Computed values

With r²SCAN+rVV10, we obtain for monoclinic C12H8MnN2O4 (space group C2/c, #15) an electron m* at 13° relative to the a axis of 1.3 m_e, an electron effective mass at 13° from c* of 1.6 m_e and a me*[010] of 2.7 m_e. Calculations on Sb4O4(SO4)(OH)2 (space group Pca21) with DFT (r2SCAN) yield an a-axis electron effective mass of 1.0 m_e, an electron mass parallel to the c-axis of 1.3 m_e and a me*[010] of 1.5 m_e. Calculations on AgCuSe (space group Cm) with r²SCAN+rVV10 yield a me*[010] of 0.22 m_e, an electron m* at 11° relative to the a axis of 0.28 m_e and an electron effective mass at 11° from c* of 0.88 m_e. With DFT (r2SCAN), we obtain for Sr3ZrF10 (space group Cmcm) an electron mass parallel to the c-axis of 5.2 m_e, a me*[010] of 26 m_e and an a-axis electron effective mass of 35 m_e. Calculations on triclinic C14H14CuN2O6 (space group P-1, #2) with r²SCAN+rVV10 yield an a-axis electron effective mass of 6.5 m_e and an electron effective mass at 5° from the b axis of 23 m_e. With DFT (r2SCAN), we obtain for tetragonal magnesium tin molybdenum oxide (MgSnMoO6) (space group P4_2nm, #102) an electron mass m* in the basal (ab) plane of 1.6 m_e and an electron mass parallel to the c-axis of 0.61 m_e. With DFT (r2SCAN), we obtain for Bi2MgSnO6 (space group R3) an electron mass m* in the basal (ab) plane of 0.89 m_e and an electron mass parallel to the c-axis of 0.58 m_e. With r²SCAN+U, we obtain for orthorhombic magnesium nickel oxide (MgNiO3) (space group Pnma, #62) a me*[010] of 0.85 m_e, an electron mass parallel to the c-axis of 1.1 m_e and an a-axis electron effective mass of 1.2 m_e. Calculations on NaMg4P3 (space group R-3m) with DFT (r2SCAN) yield an electron mass m* in the basal (ab) plane of 0.28 m_e and an electron mass parallel to the c-axis of 4.3 m_e. Calculations on monoclinic iron zirconium iodide (Fe2ZrI8) (space group C2/m, #12) with r²SCAN+U+rVV10 yield a me*[010] of 9.0 m_e and an electron m* at 3° relative to the a axis of 22 m_e. With r²SCAN+rVV10, we obtain for orthorhombic Ba2SeF2 (space group Fddd, #70) a me*[010] of 0.61 m_e, an a-axis electron effective mass of 0.78 m_e and an electron mass parallel to the c-axis of 1.4 m_e. Calculations on monoclinic potassium scandium neptunium sulfide (K2ScNpS4) (space group P2/m, #10) with r²SCAN+rVV10 yield a me*[010] of 0.38 m_e, an electron m* at 6° relative to the a axis of 0.39 m_e and an electron effective mass at 6° from c* of 1.1 m_e. Calculations on monoclinic strontium beryllium fluoride (SrBeF4) (space group P2_1/c, #14) with DFT (r2SCAN) yield an electron m* at 15° relative to the a axis of 0.52 m_e, a me*[010] of 0.56 m_e and an electron effective mass at 15° from c* of 0.59 m_e. With r²SCAN+U+rVV10, we obtain for trigonal potassium lithium manganese bromide (KLiMnBr6) (space group P312, #149) an electron mass m* in the basal (ab) plane of 6.7 m_e and an electron mass parallel to the c-axis of 4.2 m_e. With r²SCAN+U, we obtain for orthorhombic chromium fluoride (CrF3) (space group Pnma, #62) a me*[010] of 1.6 m_e, an a-axis electron effective mass of 1.7 m_e and an electron mass parallel to the c-axis of 1.9 m_e. Calculations on rhombohedral NaGa(CO3)2 (space group R-3, #148) with DFT (r2SCAN) yield an electron mass m* in the basal (ab) plane of 0.75 m_e and an electron mass parallel to the c-axis of 1.7 m_e.